| crystal | symmetry | case | functional | calculated band gap [eV] |
|---|---|---|---|---|
| ScZr5Rh6 (010) | Cmmm | 13.8-Å-thick slab | r2SCAN | 0.00 |
| ScGeO | - | thin film exposing the (100) face, about 7 Å thick, orientation given in the ordered crystal's axes, with bismuth in place of the outermost scandium | HISS | 0.00 |